DFT results

| Crystal | Space group | System | Functional | Remark | Result |
|---|---|---|---|---|---|
| InGaZnO4 in a low-density amorphous state at 4.75 g/cm³ | - | 96 O atoms, defect-free, melt-quenched sample 4 | r2SCAN | not checked against measurements; a learned potential made the glass | initial-state O 1s BE shift vs. the overall O mean, averaged over the 11 atoms with 2 Ga and 1 Zn nearest neighbors -0.11 eV; initial-state O 1s BE shift vs. the overall O mean, averaged over the 5 atoms with 1 Ga and 2 Zn nearest neighbors -0.11 eV; initial-state O 1s BE shift vs. the overall O mean, averaged over the 10 atoms with 2 In and 1 Ga nearest neighbors -0.02 eV; site-averaged initial-state O 1s core-electron binding energy (CEBE) shift in the 2 In + 1 Ga + 1 Zn coordination environment (8 sites, zero at the mean of all O) 0.42 eV; initial-state O 1s BE shift vs. the overall O mean, averaged over the 9 atoms with 2 In and 1 Zn nearest neighbors -0.16 eV; initial-state O 1s BE shift vs. the overall O mean, averaged over the 3 atoms with 2 In and 2 Zn nearest neighbors -0.03 eV |
| a-Al2O3/ZnO(11-20) heterostructure | - | mean line of the regular Zn atoms inside the ZnO in a stack | r²SCAN ΔSCF on HSE06 geometries | one small model of the interface | E_VBM(ZnO) − E_CL(Zn 2p3/2), calibrated to one measured line 1019.84 eV |
| wurtzite zinc(II) oxide | - | V_O-H_i associate, μ_tot(q = +2) = 1 μB, μ_tot(q = +1) = 0 μB, q = +1 in a metastable atomic configuration | HSE06 | one charge is never the lowest (negative U); the pair isn't bound at some charges; such values missed their lab check | emission linewidth at 0 K for electron capture by the +2 charge state 0.36 eV |
| amorphous SiO2 with 4.1 OH per 100 Å² of surface | - | reaction OH* + PhSH → SPh* + H2O (PhSH = benzenethiol), supercell area of 1.45 nm² | r²SCAN+rVV10 | not checked against measurements; one patch of a glass that a learned potential made; the slab has a lower form | ΔE, separated reactants → adsorbed products -0.06 eV; reaction energy including product desorption, relative to the separated reactants 0.26 eV; product desorption energy 0.32 eV |
| gaseous FeCp(SiH3)(CO) | - | name: carbonyl(cyclopentadienyl)(silyl)iron | B2GP-PLYP-D3(BJ)//ωB97X-D3(BJ) | the singlet is spin-contaminated, so the true gap may differ much; spin-contaminated | ΔE(triplet → singlet) excluding zero-point energy 0.49 eV |
| bare RuAl(110) | - | surface Ru atom (bonded to 6 Al and 4 Ru, and to N of the adsorbate; 0.2 Å above the adsorbate-free surface's top heavy atom; one of 2 alike) beside intact adsorbed SiH(NMe2)3, coverage 1.00 per nm² | r²SCAN ΔSCF on r²SCAN+rVV10 geometries | its lab check passed, but had no case like this; at best metastable, as a reacted form is lower | ΔE_B(Ru 3d5/2) relative to the substrate line 0.16 eV; Ru 3d5/2 initial-state shift vs. the substrate line 0.27 eV; Ru 3d5/2 final-state shift vs. the substrate line -0.11 eV |
| amorphous Ga-Zn oxide (Ga:Zn = 1:5) | - | Zn atom (bonded to 4 O; 2.95 Å from the defect) at interstitial H (charge -1; as H on metal; nearest metals Ga at 1.6 Å, Zn at 2.0 Å, Zn at 2.8 Å, Zn at 2.9 Å and Zn at 3.1 Å) | LAK on r²SCAN geometries | such values missed their lab check; a learned potential made the glass; usually not the lowest form at this charge; includes a lasting rearrangement of the glass | ⁶⁷Zn quadrupole coupling C_Q (eQV_zz/h) -9.4 MHz |
| amorphous HfO2 with 6.7 OH per nm² | - | reaction O-H* + SiMe3(NHSiMe3) → O-SiMe3* + SiMe3(NH2) (SiMe3(NHSiMe3) = hexamethyldisilazane), 1.19 nm² cell | optB88-vdW//r²SCAN+rVV10 | r2SCAN+rVV10 missed its lab check on barriers; a lower path may exist; one patch of a glass that a learned potential made | activation barrier from the adsorbed state 0.91 eV; transition-state energy relative to the separated reactants -0.30 eV |
| antipolar Pbca-Hf0.5Zr0.5O2 with 6.25% of the host cations replaced by gallium and 6.25% by tantalum | - | σ = 0, single SQS configuration, Hf14Zr14Ga2Ta2O64 | HSE06 on r²SCAN+rVV10 geometries | not checked against measurements | E − E_Pca2_1 9.4 meV per formula unit |
| amorphous Si3N4 with 4.3 NH2 and 4.3 NH per nm² | - | WF6 adsorbed on a full inhibitor layer of acetylacetone (enol) (bound by Hacac + NH2* → C5H7O2* + NH3; 3.4 per nm²), less one molecule per cell,, 1.16 nm² cell | r²SCAN+rVV10 | not checked against measurements; one patch of a glass that a learned potential made; the slab has a lower form | non-dissociative adsorption energy (negative if bound) -0.47 eV |
| SiO2-covered Si(001) | - | Si atom (bonded to 4 O at 1.57 to 1.66 Å; bonded to the added O; 3.2 Å into the amorphous SiO2 from the interface) at a Si dangling bond (backed by three O) with added O (charge -1; 3.0 Å into the amorphous SiO2 from the interface) in a stack | HSE06 | one small model of the interface; a bond of the stack has broken | ground-state IAO charge of Si 1.82 e |
| cyclo-C(C)CCCCHCH_ads at the Ru(10-15) surface | - | - | RPBE//rev-vdW-DF2 | the same calculation in rev-vdW-DF2 missed its lab check | formation energy w.r.t. CH4(g) + H2(g) 10.41 eV |
| In-doped polar orthorhombic Hf0.5Zr0.5O2 (Pca2₁) with In on 12.5% of cation sites and charge-compensating vacancies on 3.12% of O sites | - | σ = 0, single SQS configuration, Hf14Zr14In4O62 | PBEsol | not checked against measurements | calculated E_gap (counting any defect levels) 3.16 eV |
| GaAl7N8 | Cm | Sb_Al defect, ordered compound, not a random alloy, Wyckoff site 4b, 4 × N at d_avg = 1.89 Å | r²SCAN with HSE06 band edges | an unsure finite-size correction; such peaks were too low in GaN | free-to-bound emission peak (radiative hole capture, initial q = +1) 2.07 eV |
| zinc-blende AlAs | F-43m | B on As's site, charge -2, no free-carrier scattering, 1e20 defects/cm³ | r²SCAN + T-matrix and Boltzmann transport | this method missed its lab check on dopants that give free carriers; the defect's scattering is probably a little low | avg. phonon-defect scattering rate (ΔIFC only, f = 0.5 THz) 0.0035 ns⁻¹; avg. phonon-defect scattering rate (ΔIFC only, f = 1 THz) 0.072 ns⁻¹; avg. phonon-defect scattering rate (ΔIFC only, f = 1.5 THz) 0.38 ns⁻¹; avg. phonon-defect scattering rate (ΔIFC only, f = 2 THz) 1.3 ns⁻¹; avg. phonon-defect scattering rate (ΔIFC only, f = 3 THz) 21 ns⁻¹; avg. phonon-defect scattering rate (ΔIFC only, f = 4 THz) 21 ns⁻¹ |
| gas-phase dissociative ionization e⁻ + Mg(allyl)2 → Mg(allyl) + allyl⁺ + 2 e⁻ | - | - | B2GP-PLYP-D3(BJ)//ωB97X-D3(BJ) | not checked against measurements | thermodynamic threshold (T = 0 K) 10.16 eV |